Simulation summary

* rock-salt SrS (Fm-3m, #225): GGA-PBEsol calculated VBM–CBM gap 2.22 eV; vs experiment: band gap = 4.3 eV (rock salt, indirect)
* GaAlS3(010) (C2/m, #12), 7.2 Å film: HSE06@PBE EA 3.89 eV
* ordered SnS0.25Se1.75, sheet: GGA-PBE (remark: doubtful) ionization potential 6.09 eV
* Ge2InSbTe5 (P3m1), I substituting for Te (site 3 of 5), 1 in 20: r²SCAN DOS within ~0.4 eV of EF 0.280 states/eV per atom
* ordered CdS0.5Se0.5 (P3m1, #156), P_{S} defect, 1 in 9: GGA-PBEsol (remark: doubtful: it includes the strain energy of another functional's geometry) substitution energy 2.24 eV
* HfMo2 (Fd-3m), Ti substituting for Mo, 1 in 16: GGA-PBEsol unit cell dimension a 7.490 Å, average distance from the dopant site to its 6 nearest neighbors 2.655 Å, change in cell volume per atom 0.029 %
* InN (F-43m), (110) surface, 10.6 Å film: r²SCAN mean nearest-neighbour distance 2.125 Å, film thickness (nucleus to nucleus) 8.927 Å, separation of the closest pair of atoms 2.064 Å
* K4TaNb3S12 (R3m, #160): MS2 conduction-band effective mass 0.51 m_0
* GaP, (110) film, about 8 Å thick, with Sb for the outermost P: HSE06 EA 3.71 eV
* ordered Ga0.25Al0.75P (Cc, #9): r²SCAN+D3(BJ) calculated largest energy gap near the Fermi level 1.933 eV, calculated E_gap (HOMO-LUMO) 1.933 eV
* ZrTi2N3(110) (I4/mmm, #139), 8.7 Å film: GGA-PBEsol surface energy per unit area 1.45 J m⁻²
* PbF2 (P4_12_12, #92): r²SCAN E_f -2.53 eV per atom; vs experiment: PbF2 (phase not stated): formation enthalpy = -664 kJ/mol (298 K)
* HfZr2S6(11-20) (P-3m1, #164), 4.7 Å film: LDA calculated VBM–CBM gap 0.00 eV
* Al3P2As (Imm2): SevenNet-0 (machine-learned potential) G_Hill 35.30 GPa, Young's modulus E in the Hill approximation 93.09 GPa
* Mn2Cu3 (C2/m), (100) surface, 11.0 Å film: GGA-PBE DOS within ~0.2 eV of EF 0.776 states/eV per atom, DOS spin polarization near EF -38.77 %, largest single-site spin moment (m_max) 4.141 μB
* WSTe (P-3m1, #164), neutral Li_{i} defect, under -2.25% of biaxial strain in the (0001) plane (on the ordered crystal's own axes), 24-atom cell, from the pure elements: optB88-vdW defect formation enthalpy ΔHf -0.86 eV